First-principles data

compound; symmetry; theory; effective mass of holes in the b direction [m_0]; hole effective mass along a [m_0]; hole effective mass along [001] [m_0]
LaO9Sb3; Cmcm; DFT (r2SCAN); 1.5; 1.5; 29